[MACE-MPA-0 (machine-learned potential)] Sc4ZrAg [P4/mmm]: elastic constant C44 = 44.24 GPa, Poisson's ratio (Hill average) = 0.259, longitudinal speed of sound in a polycrystal = 4.518 km/s, transverse speed of sound in a polycrystal = 2.578 km/s, elastic Debye temperature = 299.1 K
[HSE] FrCrTe2 [No. 166]: elastic constant C44 = 20.43 GPa, largest spin moment on one atom = 3.539 μB, Poisson's ratio (Hill average) = 0.239, longitudinal speed of sound in a polycrystal = 3.029 km/s, transverse speed of sound in a polycrystal = 1.773 km/s, elastic Debye temperature = 181.4 K
[MACE-MPA-0 (machine-learned potential)] WCo4NiSi9 [No. 160]: elastic constant C44 = 69.37 GPa, Poisson's ratio (Hill average) = 0.333, longitudinal speed of sound in a polycrystal = 6.746 km/s, transverse speed of sound in a polycrystal = 3.375 km/s, elastic Debye temperature = 474.9 K
[r²SCAN] Ag5Al3 [No. 156]: elastic constant C44 = 31.53 GPa, Poisson's ratio (Hill average) = 0.352, longitudinal speed of sound in a polycrystal = 4.354 km/s, transverse speed of sound in a polycrystal = 2.078 km/s, elastic Debye temperature = 272.1 K